Simulation summary

Crystal, System, Method, Remark, Result
Si_Ni at the Σ5 (310)[001] STGB of CsCl-type NiAl, 1 solute atom per 0.78 nm², r2SCAN, not checked against measurements; the solute relaxes over 1 Å off that site, "solute binding energy at the most stable site relative to a substitutional site in bulk NiAl, negative if bound -1.57 eV"
Cl-for-Al substitution at the coincidence-type interphase boundary between (110)-oriented NiAl and (0001)-oriented Ru, "substituting on the most compressed Al site, one solute atom per 0.93 nm², matched at 8:15 surface cells, rotated by 30°, Ru strained by -0.2% and -2.2%", r2SCAN, "not checked against measurements; an idealized interface, with no sites tried inside the Ru", "bulk-to-segregation-site energy difference for the solute, substitutional in bulk NiAl as reference (negative = exothermic segregation) -0.39 eV"
S substituting for Al at the metastable form of the coincidence interface of NiAl(110) with N-terminated wurtzite AlN(000-1), "one solute atom per 0.93 nm², matched at 8:11 surface cells, rotated by 12.4°, AlN strained by 3.7% and -2.7%", PBEsol, "not checked against measurements; an idealized interface, with no sites tried inside the AlN; the clean interface may be only metastable", "solute binding energy at the most stable site relative to a substitutional site in bulk NiAl, negative if bound -1.56 eV"
S substituting for Ni at the coincidence interface of NiAl(110) with Ta-terminated WC-type TaN(0001), "most open Ni site substituted (one solute per 1.51 nm²), 13:20 commensurate cells, misorientation 16.1°, TaN strains 1.5% and -0.6%", r2SCAN, "not checked against measurements; an idealized interface, with no sites tried inside the TaN", "bulk-to-segregation-site energy difference for the solute, substitutional in bulk NiAl as reference (negative = exothermic segregation) -1.71 eV"
Mn on the Ni site at the coincidence interface between NiAl(110) and O-terminated α-quartz SiO₂(0001), "substituting for Ni 0.9 Å from the interface plane, one solute atom per 1.74 nm², matched at 15:8 surface cells, rotated by 30°, SiO₂ strained by 2.9% and 0.8%", r2SCAN, "not checked against measurements; an idealized interface, with no sites tried inside the SiO2; the partner has distorted", "bulk-to-segregation-site energy difference for the solute, substitutional in bulk NiAl as reference (negative = exothermic segregation) -1.19 eV"
Cl substituting for Al at the coincidence interface of NiAl(110) with Si-terminated 3C-SiC(111), "substituting for Al 0.6 Å from the interface plane, one solute atom per 1.16 nm², matched at 10:14 surface cells, rotated by 10.9°, SiC strained by 1.4% and -0.6%", r2SCAN, "not checked against measurements; an idealized interface, with no sites tried inside the SiC; the solute relaxes over 1 Å off that site", "bulk-to-segregation-site energy difference for the solute, substitutional in bulk NiAl as reference (negative = exothermic segregation) -2.30 eV"